[DFT (PBEsol)] rhombohedral K2CdSnBr6 (space group #146): frequency of the lowest Γ-point optical mode (negative values denote imaginary frequencies) = 33.15 cm⁻¹
[HLE17] KAlSe2 (space group I4/mcm): onset of the high-absorption region (α ≥ 10/μm) = 4.453 eV, optical reflectivity at a wavelength of 589 nm = 13.39 %, n at 589 nm = 2.154, k (589 nm) = 0.000, n at 193 nm = 2.563, k (193 nm) = 1.668
[r2SCAN meta-GGA] trigonal Sr6IrO (space group #162), on the lattice of Ba6IrO (remark: doubtful: the average over energy may be far from the value at the Fermi level itself, and can even change the other way): density of states N(E) averaged over approximately E_F ± 0.2 eV = 0.662 states/eV per atom
[HSE06 hybrid DFT] NiAs-type BaO (space group P63/mmc), -1% biaxial strain in the (10-10) plane: lattice parameter c = 6.528 Å, crystallographic density D_x = 6.311 g/cm³, average distance from each atom to its closest neighbor = 2.715 Å, minimum distance from Ba to its nearest neighbors = 2.715 Å, longest Ba–X distance (X = first-shell neighbor) = 2.743 Å, strain perpendicular to the (10-10) plane = 0.865 % [measured: unstrained BaO (rock salt, Fm-3m): density = 5.992 g/cm³ (298 K, X-ray density)]
[DFT-LDA] tetragonal In9GaPb2 (space group #123): density of states N(E) averaged over approximately E_F ± 0.4 eV = 0.470 states/eV per atom
[vdW-DF3-opt2] triclinic C16H10ZnN4O2 (space group #2), at 3 GPa: harmonic average of the effective mass of holes over crystal directions = 1.739 m_e
[HSE06 hybrid DFT] tetragonal Ta4Ru (space group #87): average volume per atom = 17.0 Å3/atom
[HSE06 hybrid DFT] V7Ir (space group I4/mmm): ΔE_f = -0.35 eV atom⁻¹
[MGGAC] tetragonal Al4PAsSb2 (space group #121): electron band mass = 0.34 m_e
[r2SCAN meta-GGA] B6NP4As (space group P3m1), at 10 GPa: average volume per atom = 10.5 Å3/atom
[HLE17] tetragonal Fr2NiH4 (space group #139): 50th-percentile optical transition energy = 8.617 eV
[DFT (PBEsol)] trigonal Ni2CuAl3 (space group #156): density of states N(E) averaged over approximately E_F ± 0.2 eV = 0.444 states/eV per atom, polycrystalline shear modulus in the Voigt-Reuss-Hill approximation = 55.44 GPa, E_VRH = 146.2 GPa, C11 = 193.9 GPa, C12 = 107.0 GPa, C13 = 81.68 GPa